First-principles data

r2SCAN meta-GGA gives CaO6PdTe(10-12) [P-31c] (top layer 2 O, then 2 O and PdTe, from the bulk band edges) an electron affinity of 5.13 eV.
HSE06 hybrid DFT gives InLa3Te6(111) [Cmc21] (top layer La, then Te, from the bulk band edges) an electron affinity of 3.78 eV.